Simulation summary

At the GAM level, Cd2SSe (No. 65) (remark: doubtful) shows a static dielectric constant of 10.6. According to r²SCAN, Ag3NbS4 (No. 217) has a static dielectric constant of 26.3. At the r²SCAN level, HfO6SnZn2 (No. 146) shows a static dielectric constant of 16.7. At the r2SCAN+D3(BJ)-ATM level, AgK2NaO2 (No. 115) (remark: doubtful) shows a static dielectric constant of 16.4. According to r²SCAN, NNbO2Sr (No. 99) has a static dielectric constant of 23.6. At the r²SCAN level, rutile (titanium(IV) oxide) (shear strain of +1.8% between the [110] and [001] directions) shows a static dielectric constant of 729.9. Experimentally, unstrained TiO2 (rutile, P42/mnm) has a static permittivity of 114. According to GGA-PBEsol, BaIO6RbSr (No. 146) has a static dielectric constant of 9.9. According to GGA-PBEsol, Ag2C3CuN3SSe2 (No. 8) has a static dielectric constant of 6.2. According to GGA-PBEsol, CsF4O2OsRb (No. 8) ((001) plane strained biaxially by -1.5%) (remark: doubtful) has a static dielectric constant of 9.0. At the r²SCAN level, Zn3MoO6 (R3) shows a static dielectric constant of 26.9. According to GGA-PBEsol, InAl3As4 (Pmm2) (on the lattice of InAl3P4) (remark: doubtful) has a static dielectric constant of 11.6. At the GGA-PBEsol level, A-type yttrium sesquioxide (shear strain of +3.6% between the [0001] and [11-20] directions) shows a static dielectric constant of 19.6. Measurements on unstrained Y2O3 (Ia-3) find a static permittivity of 15 (approximate value). At the GGA-PBEsol level, CdSe3TeZn3 (No. 25) (remark: doubtful) shows a static dielectric constant of 11.2. According to r2SCAN+D3(BJ), ilmenite-type zinc metasilicate (P = 5 GPa) has a static dielectric constant of 11.3. According to GGA-PBEsol, MgZn3Se4 (Pmm2) has a static dielectric constant of 9.5. According to GGA-PBEsol, BaSiP2O8 (C2/m) (at 6 GPa) has a static dielectric constant of 7.9. According to r²SCAN, Cs2S3TeY2 (No. 156) ((0001) plane strained biaxially by -4.5%) has a static dielectric constant of 11.7. According to GGA-PBEsol, ilmenite-type sodium metaniobate (No. 148) ((0001) plane strained biaxially by -1%) has a static dielectric constant of 14.2. Experiment gives unstrained NaNbO3 (Pbcm) a static permittivity of 600 (single crystal). At the r²SCAN level, BiO6SbSr (No. 149) shows a static dielectric constant of 9.8. At the r²SCAN level, NaAlAsH (P63mc) (-2% uniaxial strain along [11-20]) shows a static dielectric constant of 9.9. According to r²SCAN, yttrium oxyorthogermanate (Y2GeO5) (No. 36) (lattice fixed to that of Bi2GeO5) has a static dielectric constant of 16.4. At the r²SCAN level, Cs2TiBr5I (I4mm) (-1% biaxial strain in the (110) plane) shows a static dielectric constant of 7.4. According to r2SCAN+D4, SrP2O6 (P-31m) has a static dielectric constant of 9.0. According to r2SCAN+D3(BJ), O6P2Ra (No. 162) (lattice fixed to that of RaAs2O6) has a static dielectric constant of 15.2.